Within DFT (PBEsol), tetragonal SbSc2Te in No. 123 is found to have a bare c-axis plasma frequency ωp,c of 4.235 eV, an orientation-averaged ρλ product of 17.14 10⁻¹⁶ Ω m², a basal-plane resistivity scaling figure of merit (ρ0λ) of 17.27 10⁻¹⁶ Ω m², a ρ0λ along c of 16.87 10⁻¹⁶ Ω m², a structural energy difference relative to the R-3m form of 1.95 meV per atom and a Poisson's ratio (Voigt–Reuss–Hill average) of 0.269.